First-principles data

cubic PtMoZr2 (space group Fm-3m) was studied in TM, where its electronic density of states near the Fermi level (within about 0.2 eV) equals 0.415 states/eV per atom and its average electron speed at the Fermi level equals 4.375 10⁵ m/s.
hexagonal Ag3Ti (space group P63/mmc) ((0001) biaxial strain, ε = +1%) was studied in r²SCAN, where its magnetic moment per atom equals 0.41 μ_B/atom.
monoclinic GaAl2B2P5 (space group Cm) ([010] axis strained uniaxially by +3%) was studied in PET-OMAD-S (machine-learned potential), where its lowest ω_opt(Γ) (< 0 if imaginary) equals 102.2 cm⁻¹.
tetragonal Co2RuScC (space group P4/mmm) was studied in r²SCAN, where its electronic density of states near the Fermi level (within about 0.4 eV) equals 0.404 states/eV per atom, its spin polarization around the Fermi energy equals -15.20 % and its highest spin moment of any atom equals 1.014 μ_B.
orthorhombic SnBaLi2Te2Se2 (space group Fmm2) was studied in PBEsol+SOC, where its reciprocal of the direction-averaged inverse hole effective mass equals 0.577 m0.
Cu2GaSbSe4 (space group I-42m) was studied in mBEEF, where its heat of formation equals -0.25 eV per atom.
trigonal TiTlCsF6 (space group P312) was studied in GGA-PBEsol, where its heat of formation equals -3.00 eV per atom.
Within CHGNet 0.3.0 (machine-learned potential), YMoO3 (space group Pnma) (+2.4% uniaxial strain along [001], other dimensions held) (remark: not the ground state) is found to have an elastic strain energy of 3.458 meV atom⁻¹ and a stress along the uniaxial loading direction (positive for tension) of 3.491 GPa.